DFT results

[r2SCAN meta-GGA] Cu4 Ge2 S3 Se3 (Pmm2), Pmm2 ordering, 50% unlike pairs: D(E) averaged from about 0.4 eV below to about 0.4 eV above EF = 0.337 states/eV per atom, relative energy taking the Pmm2 atomic ordering with 56% unlike-species pairs as zero = 70.09 meV atom⁻¹